Within r²SCAN, WSi$_2$ (tungsten disilicide) [I4/mmm] (C11b structure, (010)[100] shear, all other stress components relaxed) (remark: not checked against measurements; approximate; only a few wavevectors were tested) is found to have a true stress at the first instability (by a soft phonon) of 27.6 GPa and an engineering shear strain at the first instability of 14.4 %.

Ga$_2$O$_3$ (gallium oxide) [C2/m] (prototype: β-Ga2O3, cell: b < c < a, beta = 104°, compression ∥ [010], other σ$_{ij}$ = 0) was studied in r²SCAN (remark: not checked against measurements; approximate; only a few wavevectors were tested), where its true stress at the first instability (an elastic one) equals 42.0 GPa and its engineering compressive strain at the first instability equals 11.0 %.

Within r²SCAN, NiAl (nickel monoaluminide) [Pm$\bar{3}$m] (stretched along [111], otherwise unconstrained) (remark: not checked against measurements; approximate; only a few wavevectors were tested) is found to have a true stress at the first instability (by a soft phonon) of 22.9 GPa and an engineering tensile strain at the first instability of 12.6 %.

TiN (titanium nitride) [Fm$\bar{3}$m] (shear plane (110), shear direction [1$\bar{1}$0], isotropic tension held at 2 GPa, remaining stresses relaxed, with the hydrostatically expanded crystal as the stress and strain reference) was studied in r²SCAN (remark: not checked against measurements; approximate; only a few wavevectors were tested), where its true stress at the first instability (by a soft phonon) equals 24.2 GPa and its engineering shear strain at the first instability equals 12.1 %.

Within r²SCAN, TiSi$_2$ (titanium disilicide) [Fddd] (C54-type, b < a < c setting, uniaxial deformation normal to the (001) plane, zero transverse strain) (remark: not checked against measurements; approximate; only a few wavevectors were tested) is found to have a true stress at the first instability (an elastic one) of 25.0 GPa and an engineering tensile strain at the first instability of 9.1 %.

Al (aluminum) [Fm$\bar{3}$m] (under (001)[110] shear, all other stress components relaxed) was studied in r²SCAN (remark: not checked against measurements; approximate; only a few wavevectors were tested), where its true stress at the first instability (by a soft phonon) equals 6.82 GPa and its engineering shear strain at the first instability equals 20.3 %.

Within r²SCAN, CoSi$_2$ (cobalt disilicide) [Fm$\bar{3}$m] (CaF2-type, (110) biaxial tension, equal in-plane strains, zero out-of-plane normal stress) (remark: not checked against measurements; approximate; only a few wavevectors were tested) is found to have a true stress at the first instability (by a soft phonon) of 9.64 GPa and an engineering biaxial strain at the first instability of 4.2 %.

Within r²SCAN, Mo (molybdenum) [Im$\bar{3}$m] (stretched equally in all directions within (111), thickness unconstrained) (remark: not checked against measurements; approximate; only a few wavevectors were tested) is found to have a true stress at the first instability (by a soft phonon) of 21.3 GPa and an engineering biaxial strain at the first instability of 5.8 %.

MgO (magnesium oxide) [Fm$\bar{3}$m] (stretched along [110], otherwise unconstrained) was studied in r²SCAN (remark: not checked against measurements; approximate; only a few wavevectors were tested), where its true stress at the first instability (by a soft phonon) equals 30.6 GPa and its engineering tensile strain at the first instability equals 15.3 %.

Si (silicon) [Fd$\bar{3}$m] (under (001)[100] shear, all other stress components relaxed) was studied in r²SCAN (remark: not checked against measurements; approximate; only a few wavevectors were tested), where its true stress at the first instability (an elastic one) equals 14.8 GPa and its engineering shear strain at the first instability equals 24.3 %.

Within r²SCAN, RuAl (ruthenium aluminide) [Pm$\bar{3}$m] (stretched along [211], otherwise unconstrained) (remark: not checked against measurements; run without spin, though a magnetic state lies lower at the highest stress; approximate; only a few wavevectors were tested) is found to have a true stress at the first instability (by a soft phonon) of 25.1 GPa and an engineering tensile strain at the first instability of 13.6 %.

Within r²SCAN, PtAl2 [Fm-3m] (fluorite-type structure, in tension along [111], other stresses relaxed) (remark: not checked against measurements; approximate; only a few wavevectors were tested) is found to have a true stress at the first instability (by a soft phonon) of 14.1 GPa and an engineering tensile strain at the first instability of 15.4 %.

Within r²SCAN, Au (gold) [Fm$\bar{3}$m] (under (001)[110] shear, all other stress components relaxed) (remark: not checked against measurements; approximate; only a few wavevectors were tested) is found to have a true stress at the first instability (an elastic one) of 1.36 GPa and an engineering shear strain at the first instability of 7.1 %.

Within r²SCAN, MoSi$_2$ (molybdenum disilicide) [I4/mmm] (C11b, (100) biaxial tension, in-plane ε$_1$ = ε$_2$, out-of-plane σ$_3$ = 0) (remark: not checked against measurements; approximate; only a few wavevectors were tested) is found to have a true stress at the first instability (by a soft phonon) of 29.3 GPa and an engineering biaxial strain at the first instability of 8.9 %.

GaN (gallium nitride) [P6$_3$mc] (wurtzite phase, under uniaxial compressive stress in the [2$\bar{1}$$\bar{1}$0] direction) was studied in r²SCAN (remark: not checked against measurements; approximate; only a few wavevectors were tested), where its true stress at the first instability (an elastic one) equals 65.8 GPa and its engineering compressive strain at the first instability equals 15.4 %.

Cu (copper) [Fm$\bar{3}$m] (under [110] uniaxial compressive stress) was studied in r²SCAN (remark: not checked against measurements; approximate; only a few wavevectors were tested), where its true stress at the first instability (an elastic one) equals 16.2 GPa and its engineering compressive strain at the first instability equals 6.2 %.